Calculated properties

| Formula | Case | Theory | Remark | Reaction energy of the ligand's uptake [eV] |
|---|---|---|---|---|
| five-coordinate site of GaF₃(011̄2) | reaction Ga(NMe2)* + F* + HNMe2(g) → Ga(NMe2)2* + HF(g) at a top Ga atom (originally bonded to 5 F), simulation cell with a 2.01 nm² cross-section parallel to the surface | RPBE//r2SCAN+rVV10 | not checked against measurements; a state may be metastable; a structure isn't fully relaxed; its electronic state is in doubt | -0.22 |
| fluorinated β-Ga₂O₃(010), θ(F) = 11.6 nm⁻² | reaction GaBr* + F* + SiBr4(g) → GaBr2* + SiFBr3(g) at a top Ga atom (originally bonded to 3 F and 2 O), simulation cell with a 1.37 nm² cross-section parallel to the surface | r2SCAN+rVV10 | not checked against measurements; a state may be metastable; the surface is metastable, as it has a lower form | -0.54 |
| bare bixbyite In2O3(111) | reaction InCl3(PEt3)* + PEt3(g) → InCl3(PEt3)2* at a top In atom (originally bonded to 5 O), 1.78 nm² cell | HSE06-D3(BJ)//r2SCAN+rVV10 | not checked against measurements; a state may be metastable | -1.02 |
| (110) surface of ZnF₂ | reaction Zn(OCH3)* + F* + Si(CH3)3(OCH3)(g) → Zn(OCH3)2* + SiF(CH3)3(g) at a top Zn atom (originally bonded to 5 F), simulation cell with a 1.65 nm² cross-section parallel to the surface | rev-vdW-DF2//r2SCAN+rVV10 | not checked against measurements | -0.42 |
| (101̄4) surface of MgCl₂ | reaction Mg* + Cl* + CH3OH(g) → Mg(OCH3)* + HCl(g) at a top Mg atom (originally bonded to 5 Cl), simulation cell with a 1.56 nm² cross-section parallel to the surface | r2SCAN+rVV10 | not checked against measurements | 0.22 |
| β-ZrF₄(100) bearing one additional ZrF₄ unit | reaction Zr* + F* + HNMe2(g) → Zr(NMe2)* + HF(g) at the added Zr atom (originally bonded to 6 F), simulation cell with a 1.54 nm² cross-section parallel to the surface | HSE06-D3(BJ)//r2SCAN+rVV10 | not checked against measurements | 0.69 |
| amorphous SiO2 with 4.1 F per nm² | reaction Si* + F* + SiCl4(g) → SiCl* + SiFCl3(g) at a top Si atom (originally bonded to 3 O and 1 F), 1.45 nm² cell | rev-vdW-DF2//r2SCAN+rVV10 | not checked against measurements; one patch of a glass that a learned potential made | 0.04 |
| fluorinated Y₂O₃(111) surface of the bixbyite phase at a F coverage of 3.1 nm⁻² | reaction Y(hfac)2* + F* + Hhfac(g) → Y(hfac)3* + HF(g) at a top Y atom (originally bonded to 3 O and 3 F), simulation cell with a 1.94 nm² cross-section parallel to the surface | RPBE//r2SCAN+rVV10 | not checked against measurements; a state may be metastable | 2.81 |